Computed values

Task: estimate the DFT-r2SCAN result for an O vacancy near the interface of HfO2/SiO2 on Si(110) (0.1 Å into the amorphous HfO2 from interface 2, the first interface of SiO2 with HfO2, at a site bonded to 2 Hf + 1 Si) (remark: one site in one model; the same calculation in HSE06 missed its lab check).
Answer: ε(+1/0) − E_VBM, Si 0.55 eV

Task: estimate the TASK result for W substituting for Si near the interface between Si4O5N2 and Si(001) (at a depth of 1.4 Å in amorphous Si4O5N2 from interface 2, with 1 N and 3 O nearest neighbors) (remark: one site in one model; includes a wider rearrangement of the stack; its rebonding leaves an atom further out short of a bond; the same calculation in HSE06 missed its lab check).
Answer: ε(0/-1) − E_VBM, Si 0.55 eV

Task: estimate the TASK result for near-interface P_Si–H complex in SiO2/Si(001) model 3 (z = 7.7 Å into Si, with z = 0 at interface 1) (remark: one site in one model; a metastable level in HSE06; the passivant doesn't stay bonded at the defect; its depth differs with its charge; the same calculation in HSE06 missed its lab check).
Answer: ε(+2/+1) − E_VBM, Si 0.13 eV